Simulation summary

[DFT-HSE06] 4H-SiC (P63mc), As on Si's site next to interstitial H, 4H polytype, charge +1, spin 1/2, on the quasi-cubic site of Si, about Cs symmetry, nucleus: C with 3 Si at 1.89 to 1.90 Å and 1 As at 1.92 Å, 1.92 Å from the atom with the most spin (remark: this charge is never the stable one): isotropic ¹³C hyperfine coupling a = 19.8 MHz, axial ¹³C hyperfine coupling b (A∥ = a + 2b) = 7.55 MHz, net spin on the atom (in its Voronoi cell) = 0.073 electrons, net s spin on the atom (in its PAW sphere) = 0.004 electrons, net p spin on the atom (in its PAW sphere) = 0.035 electrons